Relaxed structures from a DFT study of the reaction O-Mn(C5H5)* + H2S → O-Mn(SH)* + CpH (co-reactant's ligand exchange; following O-H* + MnCp2 → O-Mn(C5H5)* + CpH; the grafted Mn is bonded to one O and one OH of the surface) on α-cristobalite SiO2(101) with 4.9 single silanols per nm²

They can include metastable forms and reference structures, such as a clean host or a free molecule. Learned potentials proposed many of the starting structures, and made any amorphous part.

A slab (C5H22MnO64SSi32, net moment 1 μB), relaxed in r2SCAN+rVV10 with the first 40 atoms held:
125
Lattice="12.8567 0 0 -2.0524 12.6918 0 0 0 25" pbc="T T F"
H 7.08 2.814 6
H 3.353 5.987 6
H -0.375 9.16 6
H 8.755 12.333 6
H 1.73 0.184 6.474
H 10.859 3.357 6.474
H 7.132 6.53 6.474
H 3.405 9.703 6.474
O 5.86 1.102 7.332
O 2.133 4.275 7.332
O 11.262 7.448 7.332
O 7.535 10.621 7.332
Si 6.589 2.542 7.355
Si 2.862 5.715 7.355
Si -0.866 8.888 7.355
Si 8.264 12.061 7.355
Si 2.254 0.295 7.843
O 9.267 0.518 7.774
Si 11.383 3.467 7.843
O 5.539 3.691 7.774
Si 7.656 6.64 7.843
O 1.812 6.864 7.774
Si 3.929 9.813 7.843
O 10.941 10.037 7.774
O 0 2.816 7.898
O 9.129 5.989 7.898
O 5.402 9.162 7.898
O 1.675 12.335 7.898
Si 5.232 0.017 8.345
O 2.383 1.84 8.29
Si 1.505 3.19 8.345
O 11.512 5.013 8.29
Si 10.634 6.363 8.345
O 7.785 8.186 8.29
Si 6.907 9.536 8.345
O 4.058 11.358 8.29
O 7.806 2.577 8.414
O 4.078 5.75 8.414
O 0.351 8.923 8.414
O 9.481 12.096 8.414
Si 9.103 1.718 8.855
O 10.405 2.674 8.865
Si 5.376 4.89 8.859
O 6.68 5.845 8.865
Si 1.652 8.071 8.86
O 2.96 9.016 8.861
Si 10.781 11.238 8.854
O -0.778 12.198 8.861
O 5.286 0.673 9.807
O 1.505 3.829 9.827
O 10.634 6.99 9.832
O 6.936 10.179 9.82
O 8.902 1.144 10.357
O 5.173 4.333 10.366
O 1.464 7.562 10.385
O 10.596 10.662 10.352
O 1.69 11.715 11.146
Si 4.54 0.424 11.21
O 5.461 8.51 11.223
Si 6.234 9.936 11.241
O -0.052 2.25 11.252
Si 0.807 3.625 11.262
O 9.134 5.372 11.273
Si 9.941 6.78 11.268
O 3.537 1.666 11.457
O 5.196 11.14 11.534
O -0.146 4.888 11.584
O 8.941 8.011 11.582
Si 9.325 1.361 11.906
Si 5.583 4.53 11.923
Si 1.88 7.835 11.932
Si 11.048 10.919 11.891
O 10.795 0.778 12.203
O 7.064 3.964 12.211
O 3.346 7.222 12.235
O -0.342 10.35 12.2
O -1.732 12.501 12.213
O 5.701 0.457 12.349
O 9.412 2.929 12.277
O 5.657 6.096 12.317
O 1.993 9.387 12.337
Si 12.345 1.176 12.386
O 1.959 3.585 12.399
Si 8.618 4.327 12.41
O 11.089 6.806 12.408
Si 4.913 7.522 12.396
O 7.374 9.985 12.387
Si 1.204 10.815 12.438
Si 3.274 2.683 12.687
Si -0.413 5.985 12.747
Si 8.712 9.136 12.729
Si 4.939 12.252 12.68
O 8.266 0.546 12.836
O 4.534 3.699 12.843
O 9.972 10.14 12.827
O 0.816 7.029 12.857
O 1.522 11.683 13.734
O 5.23 8.26 13.826
H 3.144 0.825 13.937
O -0.238 1.829 13.854
O 8.881 4.995 13.875
O 2.951 1.791 14.01
H 6.156 8.215 14.111
O 8.349 8.408 14.144
H 4.919 10.486 14.059
O 4.603 11.405 14.066
H 0.677 1.76 14.162
H 9.798 4.971 14.182
O -0.745 5.234 14.155
H -0.336 4.377 14.317
H 8.76 7.557 14.329
H 2.726 8.343 14.848
H 4.95 1.686 15.067
Mn 2.726 11.245 15.247
H 0.437 9.626 15.431
C 2.594 9.112 15.591
H 6.577 0.84 15.7
S 5.252 0.687 15.932
C 1.388 9.776 15.92
H 4.66 9.387 16.365
C 3.613 9.653 16.414
C 1.655 10.743 16.938
C 3.054 10.646 17.249
H 0.934 11.379 17.426
H 3.582 11.219 17.998

A slab (C5H22MnO64SSi32, net moment 1 μB), relaxed in r2SCAN+rVV10 with the first 40 atoms held:
125
Lattice="12.8567 0 0 -2.0524 12.6918 0 0 0 25" pbc="T T F"
H 7.08 2.814 6
H 3.353 5.987 6
H -0.375 9.16 6
H 8.755 12.333 6
H 1.73 0.184 6.474
H 10.859 3.357 6.474
H 7.132 6.53 6.474
H 3.405 9.703 6.474
O 5.86 1.102 7.332
O 2.133 4.275 7.332
O 11.262 7.448 7.332
O 7.535 10.621 7.332
Si 6.589 2.542 7.355
Si 2.862 5.715 7.355
Si -0.866 8.888 7.355
Si 8.264 12.061 7.355
Si 2.254 0.295 7.843
O 9.267 0.518 7.774
Si 11.383 3.467 7.843
O 5.539 3.691 7.774
Si 7.656 6.64 7.843
O 1.812 6.864 7.774
Si 3.929 9.813 7.843
O 10.941 10.037 7.774
O 0 2.816 7.898
O 9.129 5.989 7.898
O 5.402 9.162 7.898
O 1.675 12.335 7.898
Si 5.232 0.017 8.345
O 2.383 1.84 8.29
Si 1.505 3.19 8.345
O 11.512 5.013 8.29
Si 10.634 6.363 8.345
O 7.785 8.186 8.29
Si 6.907 9.536 8.345
O 4.058 11.358 8.29
O 7.806 2.577 8.414
O 4.078 5.75 8.414
O 0.351 8.923 8.414
O 9.481 12.096 8.414
Si 9.103 1.718 8.856
O 10.405 2.674 8.864
Si 5.376 4.89 8.859
O 6.68 5.845 8.865
Si 1.652 8.071 8.86
O 2.96 9.016 8.861
Si 10.781 11.238 8.854
O -0.778 12.198 8.861
O 5.286 0.677 9.805
O 1.506 3.828 9.827
O 10.634 6.99 9.832
O 6.937 10.177 9.821
O 8.903 1.144 10.358
O 5.172 4.335 10.367
O 1.463 7.564 10.386
O 10.595 10.661 10.352
O 1.697 11.709 11.137
Si 4.54 0.422 11.207
O 5.466 8.505 11.227
Si 6.237 9.932 11.242
O -0.05 2.249 11.252
Si 0.809 3.623 11.263
O 9.135 5.37 11.273
Si 9.942 6.778 11.269
O 3.534 1.66 11.458
O 5.198 11.135 11.535
O -0.143 4.887 11.585
O 8.942 8.009 11.583
Si 9.327 1.36 11.907
Si 5.581 4.527 11.925
Si 1.88 7.835 11.932
Si 11.05 10.918 11.889
O 10.797 0.778 12.204
O 7.064 3.963 12.21
O 3.345 7.22 12.231
O -0.34 10.35 12.194
O -1.73 12.499 12.212
O 5.704 0.457 12.343
O 9.412 2.928 12.279
O 5.653 6.092 12.325
O 1.995 9.387 12.341
Si 12.348 1.174 12.387
O 1.961 3.582 12.4
Si 8.618 4.326 12.41
O 11.09 6.803 12.409
Si 4.912 7.519 12.399
O 7.377 9.984 12.389
Si 1.206 10.816 12.432
Si 3.273 2.676 12.691
Si -0.412 5.984 12.748
Si 8.714 9.134 12.73
Si 4.941 12.251 12.676
O 8.268 0.543 12.835
O 4.536 3.69 12.844
O 9.976 10.137 12.827
O 0.816 7.029 12.858
O 1.522 11.692 13.722
O 5.222 8.261 13.828
H 3.139 0.816 13.935
O -0.234 1.827 13.855
O 8.88 4.995 13.875
O 2.948 1.783 14.011
H 6.146 8.216 14.118
O 8.352 8.407 14.147
H 4.908 10.482 14.05
O 4.6 11.403 14.063
H 0.682 1.757 14.161
H 9.797 4.971 14.182
O -0.742 5.235 14.157
H -0.332 4.378 14.319
H 8.76 7.555 14.33
H 5.156 1.696 14.924
H 2.701 8.37 14.885
Mn 2.737 11.275 15.239
H 0.426 9.686 15.448
C 2.577 9.153 15.616
H 6.606 0.785 15.826
S 5.255 0.73 15.871
C 1.379 9.833 15.935
H 4.648 9.429 16.378
C 3.604 9.704 16.424
C 1.656 10.818 16.932
C 3.055 10.717 17.245
H 0.941 11.472 17.406
H 3.587 11.293 17.988

A slab (C5H22MnO64SSi32, net moment 3 μB), relaxed in r2SCAN+rVV10 with the first 40 atoms held:
125
Lattice="12.8567 0 0 -2.0524 12.6918 0 0 0 25" pbc="T T F"
H 7.08 2.814 6
H 3.353 5.987 6
H -0.375 9.16 6
H 8.755 12.333 6
H 1.73 0.184 6.474
H 10.859 3.357 6.474
H 7.132 6.53 6.474
H 3.405 9.703 6.474
O 5.86 1.102 7.332
O 2.133 4.275 7.332
O 11.262 7.448 7.332
O 7.535 10.621 7.332
Si 6.589 2.542 7.355
Si 2.862 5.715 7.355
Si -0.866 8.888 7.355
Si 8.264 12.061 7.355
Si 2.254 0.295 7.843
O 9.267 0.518 7.774
Si 11.383 3.467 7.843
O 5.539 3.691 7.774
Si 7.656 6.64 7.843
O 1.812 6.864 7.774
Si 3.929 9.813 7.843
O 10.941 10.037 7.774
O 0 2.816 7.898
O 9.129 5.989 7.898
O 5.402 9.162 7.898
O 1.675 12.335 7.898
Si 5.232 0.017 8.345
O 2.383 1.84 8.29
Si 1.505 3.19 8.345
O 11.512 5.013 8.29
Si 10.634 6.363 8.345
O 7.785 8.186 8.29
Si 6.907 9.536 8.345
O 4.058 11.358 8.29
O 7.806 2.577 8.414
O 4.078 5.75 8.414
O 0.351 8.923 8.414
O 9.481 12.096 8.414
Si 5.38 4.895 8.848
Si 10.774 11.236 8.849
Si 9.106 1.719 8.851
O 10.409 2.675 8.864
O 6.682 5.849 8.864
Si 1.649 8.064 8.854
O 2.954 9.017 8.863
O -0.776 12.189 8.866
O 5.228 0.639 9.844
O 1.541 3.816 9.83
O 10.679 7.007 9.821
O 6.949 10.178 9.821
O 1.459 7.47 10.345
O 10.511 10.657 10.332
O 8.916 1.153 10.352
O 5.207 4.33 10.352
O 0.154 2.092 11.248
O 9.279 5.289 11.214
O 5.509 8.496 11.22
Si 4.621 0.348 11.319
Si 0.903 3.527 11.277
Si 10.031 6.722 11.263
Si 6.3 9.909 11.266
O 1.785 11.632 11.261
O -0.144 4.706 11.633
O 8.985 7.893 11.623
O 5.283 11.104 11.623
O 3.612 1.549 11.744
Si 11.082 10.79 11.839
Si 9.432 1.336 11.876
Si 5.719 4.548 11.872
Si 1.952 7.668 11.876
O -0.313 10.131 11.911
O 10.904 0.708 12.066
O 7.186 3.923 12.105
O 3.434 7.055 12.088
O 9.561 2.894 12.286
O 5.835 6.108 12.272
O 2.056 9.216 12.287
O -1.643 12.344 12.275
O 5.814 0.371 12.413
Si 12.453 1.04 12.354
O 2.075 3.567 12.393
Si 8.735 4.277 12.362
O 11.198 6.741 12.386
Si 4.967 7.468 12.353
O 7.469 9.908 12.383
Si 1.184 10.591 12.37
O 8.396 0.56 12.839
Si 3.421 2.757 12.788
O 4.672 3.778 12.832
Si -0.352 5.858 12.751
O 0.932 6.837 12.83
Si 8.774 9.032 12.757
O 10.068 10 12.833
Si 5.095 12.227 12.776
O -0.213 1.718 13.831
O 8.941 4.99 13.817
O 5.131 8.173 13.818
O 1.239 11.266 13.796
H 9.84 4.954 14.171
O -0.701 5.157 14.183
H 6.031 8.198 14.168
O 8.431 8.326 14.184
H 4.776 10.562 14.212
O 4.962 11.509 14.231
H 0.609 1.489 14.278
O 3.212 2.15 14.297
H -0.384 4.255 14.308
H 8.729 7.417 14.303
H -0.861 8.803 14.464
H 3.344 2.793 14.999
H 1.482 7.775 15.309
C -0.37 9.036 15.399
H 4.136 0.597 15.506
Mn 1.123 10.603 15.525
C 0.896 8.515 15.83
H 3.603 12.135 15.821
H 11.061 10.466 16.345
C -0.875 9.906 16.401
S 2.384 12.314 16.398
C 1.197 9.128 17.079
C 0.104 10.008 17.405
H 2.062 8.943 17.696
H 0.047 10.635 18.282

A slab (C5H22MnO64SSi32, net moment 5 μB), relaxed in r2SCAN+rVV10 with the first 40 atoms held:
125
Lattice="12.8567 0 0 -2.0524 12.6918 0 0 0 25" pbc="T T F"
H 7.08 2.814 6
H 3.353 5.987 6
H -0.375 9.16 6
H 8.755 12.333 6
H 1.73 0.184 6.474
H 10.859 3.357 6.474
H 7.132 6.53 6.474
H 3.405 9.703 6.474
O 5.86 1.102 7.332
O 2.133 4.275 7.332
O 11.262 7.448 7.332
O 7.535 10.621 7.332
Si 6.589 2.542 7.355
Si 2.862 5.715 7.355
Si -0.866 8.888 7.355
Si 8.264 12.061 7.355
Si 2.254 0.294 7.843
O 9.266 0.518 7.774
Si 11.383 3.467 7.843
O 5.539 3.691 7.774
Si 7.656 6.64 7.843
O 1.812 6.864 7.774
Si 3.929 9.813 7.843
O 10.942 10.037 7.774
O 0 2.816 7.898
O 9.129 5.989 7.898
O 5.402 9.162 7.898
O 1.675 12.335 7.898
Si 5.232 0.017 8.345
O 2.383 1.84 8.29
Si 1.505 3.19 8.345
O 11.512 5.013 8.29
Si 10.634 6.363 8.345
O 7.785 8.186 8.29
Si 6.907 9.536 8.345
O 4.058 11.358 8.29
O 7.806 2.577 8.414
O 4.078 5.75 8.414
O 0.351 8.923 8.414
O 9.48 12.096 8.414
Si 9.105 1.719 8.851
O 10.406 2.675 8.865
Si 5.376 4.89 8.858
O 6.68 5.846 8.865
Si 1.652 8.07 8.864
O 2.959 9.017 8.861
Si 10.778 11.238 8.852
O -0.777 12.194 8.863
O 5.294 0.66 9.816
O 1.513 3.823 9.83
O 10.639 6.996 9.829
O 6.936 10.172 9.824
O 8.909 1.14 10.349
O 10.552 10.665 10.343
O 5.18 4.323 10.363
O 1.469 7.563 10.39
O 1.717 11.68 11.15
Si 4.557 0.394 11.221
O 5.472 8.498 11.234
O -0.006 2.214 11.256
Si 0.832 3.602 11.272
O 9.149 5.365 11.259
Si 9.954 6.773 11.266
Si 6.245 9.921 11.25
O 3.547 1.626 11.488
O -0.136 4.85 11.607
O 8.948 7.995 11.592
O 5.214 11.13 11.554
Si 9.357 1.362 11.888
Si 5.608 4.515 11.915
Si 1.894 7.812 11.941
Si 11.04 10.89 11.872
O -0.352 10.281 12.093
O 10.82 0.758 12.174
O 7.091 3.943 12.192
O 3.363 7.198 12.223
O -1.707 12.464 12.226
O 9.457 2.929 12.257
O 5.68 6.078 12.312
O 5.705 0.417 12.378
Si 12.371 1.143 12.384
O 1.991 3.565 12.403
Si 8.644 4.317 12.396
O 11.106 6.79 12.4
Si 4.928 7.501 12.404
O 1.999 9.363 12.364
O 7.387 9.971 12.395
Si 1.169 10.768 12.405
Si 3.305 2.667 12.703
Si 8.719 9.118 12.741
Si 4.981 12.252 12.691
O 8.287 0.571 12.821
O 4.572 3.675 12.843
Si -0.404 5.964 12.754
O 9.982 10.119 12.832
O 0.835 6.994 12.859
O 1.372 11.622 13.733
O 5.239 8.219 13.839
H 3.115 0.826 13.946
O -0.241 1.795 13.857
O 8.899 4.978 13.864
O 3.016 1.798 14.05
H 6.156 8.153 14.145
O 4.692 11.474 14.118
H 0.662 1.724 14.194
H 9.816 4.956 14.173
O -0.758 5.235 14.168
O 8.359 8.397 14.158
H 5.057 10.58 14.199
H -0.318 4.403 14.371
H 8.793 7.562 14.364
H 5.614 1.754 14.889
H 2.871 8.225 15.181
Mn 2.621 11.322 15.238
C 2.707 9.008 15.907
S 5.261 1.138 16.032
H 0.489 9.178 15.977
H 6.53 0.805 16.327
C 1.454 9.498 16.341
H 4.785 9.537 16.528
C 3.721 9.712 16.606
C 1.686 10.518 17.295
C 3.09 10.645 17.467
H 0.93 11.086 17.817
H 3.587 11.307 18.162

A slab (C5H20MnO64Si32, net moment 5 μB), relaxed in r2SCAN+rVV10 with the first 40 atoms held:
122
Lattice="12.8567 0 0 -2.0524 12.6918 0 0 0 25" pbc="T T F"
H 7.08 2.814 6
H 3.353 5.987 6
H -0.375 9.16 6
H 8.755 12.333 6
H 1.73 0.184 6.474
H 10.859 3.357 6.474
H 7.132 6.53 6.474
H 3.405 9.703 6.474
O 5.86 1.102 7.332
O 2.133 4.275 7.332
O 11.262 7.448 7.332
O 7.535 10.621 7.332
Si 6.589 2.542 7.355
Si 2.862 5.715 7.355
Si -0.866 8.888 7.355
Si 8.264 12.061 7.355
Si 2.254 0.294 7.843
O 9.266 0.518 7.774
Si 11.383 3.467 7.843
O 5.539 3.691 7.774
Si 7.656 6.64 7.843
O 1.812 6.864 7.774
Si 3.929 9.813 7.843
O 10.942 10.037 7.774
O 0 2.816 7.898
O 9.129 5.989 7.898
O 5.402 9.162 7.898
O 1.675 12.335 7.898
Si 5.232 0.017 8.345
O 2.383 1.84 8.29
Si 1.505 3.19 8.345
O 11.512 5.013 8.29
Si 10.634 6.363 8.345
O 7.785 8.186 8.29
Si 6.907 9.536 8.345
O 4.058 11.358 8.29
O 7.806 2.577 8.414
O 4.078 5.75 8.414
O 0.351 8.923 8.414
O 9.48 12.096 8.414
Si 9.106 1.721 8.849
O 10.407 2.677 8.864
Si 5.376 4.889 8.855
O 6.678 5.847 8.864
Si 1.651 8.068 8.86
O 2.957 9.018 8.862
Si 10.778 11.238 8.852
O -0.776 12.193 8.864
O 5.281 0.661 9.818
O 1.524 3.827 9.828
O 10.65 7.005 9.824
O 6.908 10.168 9.832
O 8.926 1.146 10.349
O 5.182 4.296 10.346
O 10.555 10.666 10.345
O 1.467 7.531 10.375
Si 4.557 0.396 11.229
O 0.043 2.189 11.247
O 9.154 5.37 11.233
O 1.728 11.674 11.165
Si 0.854 3.592 11.272
Si 9.964 6.773 11.259
O 5.46 8.522 11.285
Si 6.245 9.937 11.28
O 3.542 1.615 11.524
O -0.142 4.819 11.606
O 8.96 7.994 11.589
O 5.237 11.156 11.622
Si 9.397 1.386 11.879
Si 5.632 4.5 11.889
Si 1.91 7.758 11.921
Si 11.055 10.876 11.872
O 7.115 3.917 12.15
O -0.335 10.257 12.076
O 10.853 0.765 12.165
O 9.508 2.953 12.238
O 5.726 6.069 12.249
O 3.374 7.136 12.194
O -1.682 12.445 12.242
O 2.022 9.315 12.33
O 5.706 0.429 12.38
Si 12.407 1.134 12.383
O 2.009 3.577 12.406
Si 8.657 4.32 12.371
O 11.116 6.775 12.394
Si 4.934 7.465 12.408
O 7.411 9.976 12.405
Si 1.191 10.718 12.385
Si 3.325 2.684 12.724
Si -0.402 5.938 12.75
Si 8.735 9.109 12.744
Si 5.004 12.32 12.717
O 8.324 0.617 12.822
O 4.59 3.69 12.829
O 0.846 6.958 12.849
O 10.004 10.104 12.838
O 8.893 4.997 13.836
O 1.426 11.498 13.755
O -0.205 1.798 13.851
O 5.203 8.093 13.884
H 3.202 0.904 14.061
O 3.017 1.859 14.094
H 0.704 1.749 14.179
H 9.801 4.956 14.168
O -0.752 5.213 14.167
H 6.127 8.097 14.171
O 8.382 8.38 14.16
O 4.706 11.648 14.198
H -0.344 4.359 14.346
H 8.772 7.515 14.327
H 5.41 11.114 14.584
Mn 2.691 10.942 15.107
H 2.922 7.934 15.643
C 2.841 8.854 16.202
H 4.974 9.458 16.434
H 0.647 9.074 16.517
C 3.929 9.673 16.605
C 1.647 9.449 16.677
C 1.988 10.648 17.348
C 3.402 10.789 17.308
H 1.298 11.333 17.817
H 3.974 11.583 17.765

A slab (H16MnO64SSi32, net moment 5 μB), relaxed in r2SCAN+rVV10 with the first 40 atoms held:
114
Lattice="12.8567 0 0 -2.0524 12.6918 0 0 0 25" pbc="T T F"
H 7.08 2.814 6
H 3.353 5.987 6
H -0.375 9.16 6
H 8.755 12.333 6
H 1.73 0.184 6.474
H 10.859 3.357 6.474
H 7.132 6.53 6.474
H 3.405 9.703 6.474
O 5.86 1.102 7.332
O 2.133 4.275 7.332
O 11.262 7.448 7.332
O 7.535 10.621 7.332
Si 6.589 2.542 7.355
Si 2.862 5.715 7.355
Si -0.866 8.888 7.355
Si 8.264 12.061 7.355
Si 2.254 0.295 7.843
O 9.267 0.518 7.774
Si 11.383 3.467 7.843
O 5.539 3.691 7.774
Si 7.656 6.64 7.843
O 1.812 6.864 7.774
Si 3.929 9.813 7.843
O 10.941 10.037 7.774
O 0 2.816 7.898
O 9.129 5.989 7.898
O 5.402 9.162 7.898
O 1.675 12.335 7.898
Si 5.232 0.017 8.345
O 2.383 1.84 8.29
Si 1.505 3.19 8.345
O 11.512 5.013 8.29
Si 10.634 6.363 8.345
O 7.785 8.186 8.29
Si 6.907 9.536 8.345
O 4.058 11.358 8.29
O 7.806 2.577 8.414
O 4.078 5.75 8.414
O 0.351 8.923 8.414
O 9.481 12.096 8.414
Si 9.107 1.721 8.849
Si 10.78 11.239 8.848
O 10.408 2.675 8.864
Si 5.376 4.892 8.858
O 6.681 5.844 8.864
Si 1.647 8.067 8.852
O 2.956 9.014 8.865
O -0.775 12.194 8.863
O 5.286 0.643 9.83
O 1.54 3.828 9.825
O 10.637 6.997 9.829
O 6.944 10.148 9.838
O 8.924 1.143 10.35
O 10.572 10.666 10.34
O 5.168 4.332 10.361
O 1.411 7.524 10.355
Si 4.588 0.347 11.248
O 0.076 2.157 11.218
O 1.76 11.623 11.169
Si 0.876 3.565 11.266
O 9.205 5.33 11.264
Si 9.988 6.75 11.283
O 5.528 8.442 11.252
Si 6.302 9.863 11.286
O 3.572 1.551 11.583
O -0.13 4.775 11.616
O 8.976 7.954 11.647
O 5.264 11.069 11.612
Si 9.417 1.352 11.877
Si 5.64 4.493 11.905
Si 1.915 7.689 11.883
Si 11.082 10.871 11.862
O 3.382 7.04 12.036
O 10.884 0.739 12.13
O 7.123 3.893 12.102
O -0.312 10.224 12.056
O -1.631 12.437 12.239
O 9.502 2.909 12.277
O 2.059 9.244 12.332
O 5.744 0.337 12.397
Si 12.435 1.115 12.361
O 2.034 3.541 12.396
Si 8.659 4.286 12.384
O 5.724 6.043 12.356
O 11.167 6.756 12.388
Si 4.91 7.438 12.372
O 7.441 9.907 12.429
Si 1.214 10.651 12.366
Si 3.344 2.657 12.746
Si 5.054 12.237 12.698
O 8.366 0.535 12.815
O 4.616 3.652 12.837
Si -0.378 5.893 12.762
Si 8.798 9.086 12.801
O 10.032 10.126 12.83
O 0.888 6.9 12.852
O -0.201 1.802 13.823
O 5.093 8.243 13.764
O 1.511 11.354 13.772
O 8.804 4.951 13.859
O 3.015 1.882 14.14
H 3.264 0.947 14.177
H 0.698 1.749 14.175
H 9.699 5.059 14.205
O -0.714 5.172 14.179
O 4.791 11.507 14.18
H -0.402 4.27 14.306
O 8.704 8.441 14.277
H 8.21 7.624 14.384
H 5.542 10.982 14.492
H 4.559 8.077 14.568
Mn 2.918 10.491 14.756
H 2.208 8.272 16.223
S 3.395 8.894 16.338

A slab (H16MnO64SSi32, net moment 5 μB), relaxed in r2SCAN+rVV10 with the first 40 atoms held:
114
Lattice="12.8567 0 0 -2.0524 12.6918 0 0 0 25" pbc="T T F"
H 7.08 2.814 6
H 3.353 5.987 6
H -0.375 9.16 6
H 8.755 12.333 6
H 1.73 0.184 6.474
H 10.859 3.357 6.474
H 7.132 6.53 6.474
H 3.405 9.703 6.474
O 5.86 1.102 7.332
O 2.133 4.275 7.332
O 11.262 7.448 7.332
O 7.535 10.621 7.332
Si 6.589 2.542 7.355
Si 2.862 5.715 7.355
Si -0.866 8.888 7.355
Si 8.264 12.061 7.355
Si 2.254 0.295 7.843
O 9.267 0.518 7.774
Si 11.383 3.467 7.843
O 5.539 3.691 7.774
Si 7.656 6.64 7.843
O 1.812 6.864 7.774
Si 3.929 9.813 7.843
O 10.941 10.037 7.774
O 0 2.816 7.898
O 9.129 5.989 7.898
O 5.402 9.162 7.898
O 1.675 12.335 7.898
Si 5.232 0.017 8.345
O 2.383 1.84 8.29
Si 1.505 3.19 8.345
O 11.512 5.013 8.29
Si 10.634 6.363 8.345
O 7.785 8.186 8.29
Si 6.907 9.536 8.345
O 4.058 11.358 8.29
O 7.806 2.577 8.414
O 4.078 5.75 8.414
O 0.351 8.923 8.414
O 9.481 12.096 8.414
Si 9.106 1.72 8.849
Si 10.779 11.239 8.848
O 10.407 2.675 8.864
Si 5.375 4.891 8.857
O 6.68 5.844 8.864
Si 1.648 8.068 8.854
O 2.957 9.015 8.865
O -0.774 12.193 8.863
O 5.289 0.647 9.827
O 1.541 3.828 9.825
O 10.634 6.995 9.83
O 6.938 10.15 9.837
O 8.923 1.138 10.347
O 10.568 10.666 10.339
O 5.166 4.325 10.357
O 1.423 7.531 10.361
Si 4.589 0.35 11.243
O 0.072 2.162 11.217
O 1.768 11.623 11.162
Si 0.877 3.567 11.267
O 9.201 5.335 11.275
Si 9.987 6.753 11.288
O 5.534 8.442 11.26
Si 6.301 9.866 11.287
O 3.568 1.55 11.575
O -0.125 4.78 11.615
O 5.259 11.068 11.619
O 8.98 7.962 11.651
Si 9.418 1.35 11.874
Si 5.64 4.484 11.9
Si 1.92 7.697 11.892
Si 11.085 10.873 11.859
O -0.308 10.227 12.046
O 10.884 0.735 12.123
O 7.123 3.88 12.094
O 3.387 7.053 12.06
O -1.628 12.44 12.233
O 9.506 2.908 12.268
O 5.727 6.034 12.344
O 2.061 9.252 12.344
O 5.744 0.345 12.393
Si 12.434 1.115 12.358
O 2.034 3.538 12.398
Si 8.656 4.281 12.386
O 11.168 6.757 12.39
Si 4.923 7.434 12.381
O 7.446 9.919 12.424
Si 1.215 10.659 12.362
Si 3.344 2.651 12.744
Si 5.052 12.243 12.698
O 8.368 0.536 12.814
O 4.615 3.646 12.835
Si -0.375 5.897 12.764
Si 8.8 9.097 12.802
O 10.042 10.127 12.833
O 0.889 6.905 12.854
O -0.205 1.799 13.821
O 5.139 8.218 13.78
O 1.499 11.376 13.765
O 8.786 4.926 13.868
O 3.02 1.866 14.133
H 3.253 0.926 14.155
H 0.692 1.74 14.179
H 9.675 5.076 14.212
O -0.705 5.173 14.181
O 4.779 11.525 14.184
H -0.404 4.266 14.302
O 8.701 8.463 14.282
H 8.09 7.734 14.42
H 5.527 11.011 14.517
H 4.584 8.083 14.573
Mn 2.9 10.535 14.773
H 2.242 8.34 16.287
S 3.436 8.956 16.353

A slab (H16MnO64SSi32, net moment 5 μB), relaxed in r2SCAN+rVV10 with the first 40 atoms held:
114
Lattice="12.8567 0 0 -2.0524 12.6918 0 0 0 25" pbc="T T F"
H 7.08 2.814 6
H 3.353 5.987 6
H -0.375 9.16 6
H 8.755 12.333 6
H 1.73 0.184 6.474
H 10.859 3.357 6.474
H 7.132 6.53 6.474
H 3.405 9.703 6.474
O 5.86 1.102 7.332
O 2.133 4.275 7.332
O 11.262 7.448 7.332
O 7.535 10.621 7.332
Si 6.589 2.542 7.355
Si 2.862 5.715 7.355
Si -0.866 8.888 7.355
Si 8.264 12.061 7.355
Si 2.254 0.295 7.843
O 9.267 0.518 7.774
Si 11.383 3.467 7.843
O 5.539 3.691 7.774
Si 7.656 6.64 7.843
O 1.812 6.864 7.774
Si 3.929 9.813 7.843
O 10.941 10.037 7.774
O 0 2.816 7.898
O 9.129 5.989 7.898
O 5.402 9.162 7.898
O 1.675 12.335 7.898
Si 5.232 0.017 8.345
O 2.383 1.84 8.29
Si 1.505 3.19 8.345
O 11.512 5.013 8.29
Si 10.634 6.363 8.345
O 7.785 8.186 8.29
Si 6.907 9.536 8.345
O 4.058 11.358 8.29
O 7.806 2.577 8.414
O 4.078 5.75 8.414
O 0.351 8.923 8.414
O 9.481 12.096 8.414
Si 9.108 1.72 8.849
O 10.407 2.677 8.865
Si 5.379 4.895 8.854
O 6.681 5.849 8.862
Si 1.649 8.063 8.853
O 2.952 9.02 8.862
Si 10.778 11.236 8.854
O -0.776 12.193 8.862
O 5.236 0.631 9.849
O 1.513 3.829 9.822
O 10.649 7.01 9.821
O 6.949 10.187 9.816
O 8.922 1.145 10.35
O 1.458 7.464 10.338
O 10.565 10.656 10.345
O 5.203 4.344 10.363
O 9.193 5.355 11.241
O 5.446 8.528 11.192
Si 6.255 9.927 11.238
Si 4.525 0.414 11.285
O 0.054 2.172 11.251
Si 0.837 3.591 11.263
Si 9.976 6.774 11.262
O 1.663 11.716 11.276
O 5.233 11.146 11.545
O 3.589 1.673 11.649
O -0.182 4.802 11.592
O 8.953 7.979 11.593
Si 9.399 1.37 11.881
Si 5.669 4.578 11.898
Si 1.919 7.71 11.873
Si 11.054 10.853 11.88
O 3.397 7.102 12.129
O -0.353 10.206 12.105
O 10.857 0.752 12.157
O 7.132 3.956 12.167
O 2.036 9.275 12.207
O -1.678 12.424 12.24
O 9.498 2.932 12.258
O 5.791 6.146 12.273
O 5.693 0.375 12.45
Si 12.415 1.113 12.384
O 1.998 3.622 12.384
Si 8.685 4.321 12.388
O 11.134 6.795 12.391
Si 4.933 7.51 12.355
O 7.385 9.951 12.391
Si 1.18 10.64 12.426
Si -0.4 5.929 12.739
Si 8.717 9.097 12.746
Si 5.03 12.258 12.685
O 8.314 0.588 12.811
Si 3.34 2.814 12.787
O 4.607 3.818 12.847
O 0.876 6.916 12.824
O 9.977 10.101 12.831
O 8.935 4.993 13.849
O 5.158 8.264 13.791
O -0.206 1.776 13.852
O 1.427 11.241 13.868
O 4.729 11.5 14.127
H 0.683 1.695 14.221
O 3.022 2.151 14.223
H 9.846 4.96 14.174
O -0.762 5.216 14.158
H 6.048 8.179 14.162
O 8.352 8.377 14.159
H 4.924 10.551 14.175
H -0.312 4.394 14.38
H 8.762 7.528 14.355
Mn 2.714 12.271 14.777
H 3.72 2.076 14.918
H 6.315 1.652 15.731
S 5.173 1.249 16.318
